bare (111)-oriented copper surface, surface Cu atom (bonded to H and 9 Cu; level with the adsorbate-free surface's top heavy atom; one of 6 alike) beside the adsorbed product of the step SiH2* → SiH* + H* (earlier: SiH4 dissociates at its bond to H, then the fragment gives H to the face), coverage 1.14 per nm² by r2SCAN on r2SCAN+rVV10 geometries (remark: the product may have lower forms) -> Bader effective charge of copper in the ground state 0.07 e, net Bader charge of the core-ionized copper atom, core-hole charge included 0.56 e, difference between the highest and lowest initial-state Cu 2p3/2 shifts of like atoms 0.09 eV